DFT results

We ran r2SCAN+rVV10 on rhombohedral Pt3In2P2 (space group R-3m, rhombohedral) and found that its incompressibility is 133 GPa.
When monoclinic Nb2W2O11 (space group C2/m, monoclinic) is calculated with r2SCAN+rVV10, the incompressibility is 91 GPa.
We ran r²SCAN on LuSc4RhPd3Cu (space group P4/nmm) and found that its incompressibility is 113 GPa.
When tetragonal indium monobismuthide (space group P4/nmm, tetragonal) is calculated with r2SCAN+rVV10, the incompressibility is 36 GPa.
We ran r2SCAN+rVV10 on monoclinic zirconium tungstomolybdate (space group P21, monoclinic) and found that its incompressibility is 77 GPa.
When hexagonal ZnBe3Te4 (space group P63mc, hexagonal) is calculated with r²SCAN, the incompressibility is 56 GPa.
When monoclinic KY3In2Se6 (space group C2/m, monoclinic) is calculated with r²SCAN, the incompressibility is 40 GPa.
We ran PBEsol on orthorhombic TaWTcC2N (space group Amm2, orthorhombic) and found that its incompressibility is 388 GPa.
When Sn3VMo3SbO16 (space group P21/m) is calculated with r²SCAN, the incompressibility is 20 GPa.
We ran r²SCAN on orthorhombic Zr3CuN (space group Cmcm, orthorhombic) and found that its incompressibility is 153 GPa.
When tetragonal Zr4Nb4Si8Sb4Se3S (space group P4mm, tetragonal) is calculated with r²SCAN, the incompressibility is 93 GPa.
We ran r²SCAN on tetragonal ordered RhIn0.5Ga0.5 (space group P4/mmm, tetragonal) and found that its incompressibility is 188 GPa.